Computed values

Ca:HfO<sub>2</sub> in the antipolar Pbca phase, 6.25 cation% Ca, with compensating V_O on 3.12% of O sites, epitaxially strained to the (111) plane of the polar phase at +2% biaxial strain, in its own lowest-energy orientation, single Hf<sub>30</sub>Ca<sub>2</sub>O<sub>62</sub> SQS | r2SCAN+rVV10 | Bader charge of Ca (average): 1.59 e | Bader charge of Hf (average): 2.73 e | Bader charge of O (average): -1.37 e